DFT results

According to harmonic transition-state theory on r2SCAN+rVV10//rev-vdW-DF2, the dissociation of SiH₂N(C(CH₃)(NCH(CH₃)₂))(CH(CH₃)₂)* into iPr-amd* and SiH₂* on the Cu(111) surface (iPr-amd: N,N'-diisopropylacetamidinate) (remark: the same calculation in rev-vdW-DF2 missed its lab check on barriers) has a log10 of the forward rate coefficient in s⁻¹ at 200 °C of 5.9, a log10 of the forward rate coefficient in s⁻¹ at 300 °C of 6.9, a log10 of the forward rate coefficient in s⁻¹ at 400 °C of 7.7 and a log10 of the backward rate constant in site⁻¹ s⁻¹ at 300 °C and unit coverages of 9.4.

At the harmonic transition-state theory on RPBE//rev-vdW-DF2 level, the elementary step SiHBr* → SiBr* + H* on the Si-terminated (210) surface of TiSi (cell with b < c < a) shows a log10 of the forward rate coefficient in s⁻¹ at 200 °C of 9.1, a log10 of the forward rate coefficient in s⁻¹ at 300 °C of 9.9, a log10 of the forward rate coefficient in s⁻¹ at 400 °C of 10.4 and a log10 of the backward rate constant in site⁻¹ s⁻¹ at 300 °C and unit coverages of 11.5.

According to harmonic transition-state theory on optB88-vdW//rev-vdW-DF2, CH₃* → CH₂* + H* on Al/Ir-terminated IrAl(110) (remark: the same calculation in rev-vdW-DF2 missed its lab check on barriers) has a log10 of the forward rate coefficient in s⁻¹ at 200 °C of 6.6, a log10 of the forward rate coefficient in s⁻¹ at 300 °C of 7.6, a log10 of the forward rate coefficient in s⁻¹ at 400 °C of 8.2 and a log10 of the backward rate constant in site⁻¹ s⁻¹ at 300 °C and unit coverages of 7.9.

According to harmonic transition-state theory on rev-vdW-DF2, the dissociation of adsorbed CH₃C(O)CHCCHC into adsorbed CH₂C(O)CHCCHC and H on Ru(0001) (remark: this method missed its lab check on barriers) has a log10 of the forward rate coefficient in s⁻¹ at 200 °C of 9.3, a log10 of the forward rate coefficient in s⁻¹ at 300 °C of 9.8, a log10 of the forward rate coefficient in s⁻¹ at 400 °C of 10.2 and a log10 of the backward rate constant in site⁻¹ s⁻¹ at 300 °C and unit coverages of 6.5.